1. amorphous SiO2 with 4.1 OH/nm², band of the C-H stretch of CH2 bonded to C and N (the higher in wavenumber of 2 such; one mode per cell) at the reacting site after the step O-H* + O-Hf(NEtMe)3* → (O)2Hf(NEtMe)2* + HNEtMe (earlier: Hf(NEtMe)4 binds at O-H and loses NEtMe as HNEtMe), 1.5 nm² cell: r2SCAN+rVV10 (remark: not checked against measurements; one small patch, and a learned potential made the glass; the product may have lower forms) infrared intensity (per cell, field normal to the surface) 0.3 km/mol